When the reaction O-GaEt2* + H2O → O-GaEt(OH)* + C2H6 (co-reactant's ligand exchange; following O-H* + GaEt3 → O-GaEt2* + C2H6; the grafted Ga is bonded to one O and one OH of the surface) on hydroxylated m-HfO2(-111) with 2.3 terminal and 2.3 bridging OH groups per nm² (in-plane supercell area 1.31 nm²) is calculated with r2SCAN+rVV10, the bond distance of the new Ga-O bond in the product state is 1.91 Å and the bond distance of the new H-O bond in the product state is 0.97 Å. When the reaction O-H* + GaMe3 → O-GaMe2* + CH4 (first ligand exchange) on amorphous InGaZnO4 with 6.9 OH per nm² (1.16 nm² cell) is calculated with r2SCAN+rVV10 (remark: one patch of a glass that a learned potential made), the final-state Ga–O bond length (new bond) is 1.94 Å.